Simulation summary

low-density non-crystalline InGaZnO₄ (mass density 5.53 g/cm³), O atom (bonded to 2 Ga and 1 Zn; 3.85 Å from the defect) at an O vacancy holding one H (charge +1; as H on metal; the missing O was bonded to 1 In, 1 Ga and 1 Zn; nearest metals Zn at 1.9 Å, In at 2.1 Å, Ga at 2.7 Å, Zn at 3.4 Å and Zn at 3.4 Å) by DFT (r2SCAN) (remark: not checked against measurements; a learned potential made the glass; includes a lasting rearrangement of the glass; without the cell's charged background, about 0.2 eV higher per unit of positive charge; with the core hole its sign may differ) → ΔE_B(O 1s, initial state) with respect to the pristine-film O average 0.30 eV, O 1s binding energy shift in the initial-state approximation, relative to the same atom without the defect 0.09 eV